Calculated properties

AlGa3P2Sb2 in C2, -3% (100) biaxial strain, out-of-plane dimension fixed / PET-OMAD-S (machine-learned potential) / energy relative to the unstrained cell: 20.49 meV/atom / mean in-plane stress, positive in tension: -4.878 GPa
CaAg3Ga2 in Cmmm, ε_biax = +2% in the (001) plane / HISS (remark: doubtful) / energy relative to the unstrained cell: 6.373 meV/atom